First-principles data

KSr2RuO5 (Immm), (010) surface, 6.1 Å film by r2SCAN (remark: not the ground state) => ionization potential 4.22 eV
Mn2AlO6, (10-10) film, about 8 Å thick (on the ordered crystal's own axes), with Cr for the outermost Mn by PBEsol => ionization potential 7.32 eV
K2TlCl3 (Immm), (001)-oriented surface, film thickness 13.3 Å by HISS => ionization potential 5.96 eV
NaAlSe2 (I4/mcm), (100)-oriented surface, film thickness 3.8 Å by HSE06 => ionization potential 6.53 eV